At the DFT (PBE) level, Ge7C (P3m1) shows a N(E) within ~0.4 eV of EF of 0.131 states/eV per atom.
According to rSCAN, chlorine substituting for selenium (ClSe) in ZrSnS2Se2 (P2/m, #10) ((100) biaxial strain ε∥ = +3% (ordered-cell indexing), 12.5% Cl) has a N(E) within ~0.4 eV of EF of 0.133 states/eV per atom.
According to GFN1-xTB (tight binding), the neutral sulfur vacancy (VS) (next to 3 W) in NbWS4 (P-6m2, #187) (24 atoms/cell) has a N(E) within ~0.4 eV of EF of 0.541 states/eV per atom.
At the DFT-LDA level, a sheet of GeIn2Te4 shows a N(E) within ~0.4 eV of EF of 0.314 states/eV per atom.
According to r2SCAN+SOC, ordered Si0.5Ge0.125Sn0.375 (P2, #3) has a N(E) within ~0.4 eV of EF of 0.041 states/eV per atom.
According to DFT (PBE), the neutral sulfur vacancy (VS) in ordered CdS0.5Se0.5 (P4/mmm, #123) (32 atoms/cell) has a N(E) within ~0.4 eV of EF of 0.113 states/eV per atom.
At the DFT (PBE) level, Al substituting for Zn in B2 MnZn (Pm-3m) (1 in 16) shows a N(E) within ~0.4 eV of EF of 0.663 states/eV per atom, a total spin magnetic moment of the cell of 0.000 Bohr magnetons and a maximum local spin moment of 3.328 Bohr magnetons.
At the vdW-DF-cx level, Ba3CdFe2O6 (C2/m, #12) (remark: doubtful) shows a N(E) within ~0.4 eV of EF of 0.341 states/eV per atom and a spin polarization near the Fermi level of -49.68 %.
At the WC level, Ge substituting for Sb (5-fold site) in LaPd2Sb2 (P4/nmm) (12.5% Ge) shows a N(E) within ~0.4 eV of EF of 0.439 states/eV per atom.
According to DFT (PBEsol), Si8Ge7C (Pm, #6) has a N(E) within ~0.4 eV of EF of 0.079 states/eV per atom.
According to optB88-vdW, the neutral nitrogen vacancy (VN) in ordered W0.5Mo0.5N (P63/mmc, #194) (32 atoms/cell) has a N(E) within ~0.4 eV of EF of 0.397 states/eV per atom.
At the DFT (PBE) level, boron substituting for silicon (BSi) (site 4 of 4) in ordered Si0.5Sn0.5 (P1, #1) (1 out of 16) shows a N(E) within ~0.4 eV of EF of 0.121 states/eV per atom.
According to r2SCAN meta-GGA, MoCoSi (F-43m, #216) (remark: doubtful) has a N(E) within ~0.4 eV of EF of 0.838 states/eV per atom and a spin polarization near the Fermi level of 65.85 %.
According to DFT-LDA, LaIBr (P-6m2) (remark: doubtful) has a N(E) within ~0.4 eV of EF of 0.856 states/eV per atom.
At the DFT (PBEsol) level, arsenic substituting for silicon (AsSi) (site 1 of 5) in ordered PtGe0.125Si0.875 (Pm, #6) (doped with 14.3% arsenic) shows a N(E) within ~0.4 eV of EF of 0.290 states/eV per atom.
According to DFT (PBEsol), niobium substituting for titanium (NbTi) in ordered Hf0.5Ti0.5B2 (P6/mmm, #191) (1 out of 4) has a N(E) within ~0.4 eV of EF of 0.157 states/eV per atom.